Co3Ni3CuSi14 [R3], (0001) surface, no spin; DFT-r2SCAN; surface energy per unit area: 1.31 J m-2
(0001)-oriented Y₂Cu₃Zn₈Al₆ surface [R-3m, rhombohedral]; DFT-r2SCAN; surface energy per unit area: 1.16 J m-2